Fe3Co2Pt (10-10) surface (P-3m1, trigonal), film thickness 14.0 Å by DFT-PBEsol (remark: doubtful: the cells may differ in a second way, such as a distortion that only some of them made, so their differences needn't come from the stated change) -> total magnetic moment per atom 2.03 μ_B/atom
Sc4N2Se3 (C2/m) by DFT-HSE06 -> computed largest energy gap near the Fermi level 2.294 eV, computed energy separation between the highest filled and lowest empty states 2.294 eV